When Ca2Y3Ni10Al2 in Imm2, #44 is calculated with DFT-r2SCAN, the theoretical band gap is 0.00 eV.

When a (0 1 0)-oriented KBa4GaAs2Te3 surface in P2_1/c, #14 is calculated with r²SCAN+rVV10, the surface energy is 0.52 J/m2.

When RbCrTe2 in R-3m, #166 is calculated with r²SCAN+rVV10, the shear modulus is 23 GPa and the Young's modulus is 58 GPa.

When the (112) surface of chalcopyrite BeSiN2 in I-42d is calculated with r²SCAN+rVV10, the surface energy is 3.64 J/m2.

When Sr2Nb4O7 in I4/mmm, #139 is calculated with DFT-r2SCAN, the bulk modulus is 176 GPa.

When TiWN2 in Pnma, #62 is calculated with DFT-r2SCAN, the shear modulus is 231 GPa and the Young's modulus is 568 GPa.

When a neutral O-site vacancy in CdPtO3 in R-3, #148 (O-rich) is calculated with DFT-r2SCAN, the formation energy is 2.66 eV.

When Ge2TeSe in R3m, #160 is calculated with HSEsol, the volume is 25.9 Å³/atom.

When La8Mg4Ga2Ge2O23 in P1, #1 is calculated with r²SCAN+U, the volume is 12.2 Å³/atom.

When NaTi4W18Bi4 in P4/mmm, #123 is calculated with DFT-r2SCAN, the mean surface energy of the equilibrium shape is 0.65 J/m², the share of the equilibrium shape on its main form of face is 79 %, the flatness of the equilibrium shape is 7.27, the elongation of the equilibrium shape is 1, the sphericity of the equilibrium shape is 0.51 and the formation energy of a 5 nm particle is 0.126 eV per atom.

When AcThB4C2 in R-3m, #166 is calculated with DFT-r2SCAN, the theoretical band gap is 0.00 eV.

We ran DFT-HSE06 on AuSi7(P2O7)8 in P-1, #2 (remark: the magnetic order is undecided) and found that its largest atomic moment is 0.40 μB and its magnetisation is 0.01 T.

We ran DFT-r2SCAN on Ga9Al7O24 in Pm, #6 and found that its density is 5.02 g/cm³, its energy above competing phases is 3 meV/atom and its cohesive energy is 5.59 eV/atom.

We ran DFT-r2SCAN on a neutral Y-site vacancy in Y2CoOs3Si4 in P4_2/mcm, #132 and found that its change of the net moment by a vacancy is 0.00 μB.

When Ba2YPd3 in P-4m2 is calculated with DFT-r2SCAN, the volume is 28.6 Å³/atom.

When MoIn26SnP26 in F-43m, #216 is calculated with r²SCAN+rVV10, the density is 4.77 g/cm³, the energy above competing phases is 130 meV/atom and the cohesive energy is 3.38 eV/atom.